Computed values

* Mg2Zn3SSe4 in R3m, +1.6% biaxial strain in the (10-10) plane: PET-OMat-S (machine-learned potential) softest optical mode frequency at q = 0 (negative if unstable) 35.96 cm-1
* L21 ZrPd2Al, +3% (001) biaxial strain: r²SCAN softest optical mode frequency at q = 0 (negative if unstable) 55.70 cm-1
* MgMn2Se2Te in Imm2: PBEsol (remark: not the ground state) softest optical mode frequency at q = 0 (negative if unstable) 48.72 cm-1
* TiNi6Si4 in P-6m2: PBEsol softest optical mode frequency at q = 0 (negative if unstable) 118.8 cm-1, phonon contribution to the basal-plane electrical resistivity at 300 K 62.52 micro-ohm cm, ρph(300 K) along c 35.56 micro-ohm cm, dimensionless electron–phonon coupling λel-ph 0.325, electronic MFP λe (T = 300 K) 4.676 nm